[GGA-PBEsol] Ta3VO10 [P4mm, tetragonal], on the lattice of Ta3NbO10: mean nearest-neighbour distance = 1.886 Å, average nearest-neighbor distance at the 5-coordinate V site = 1.838 Å
[GGA-PBEsol] ordered PdGe0.125Si0.875 [Pm, monoclinic], on the lattice of Ni8GeSi7: density of states within about 0.4 eV of the Fermi energy = 0.207 states/eV per atom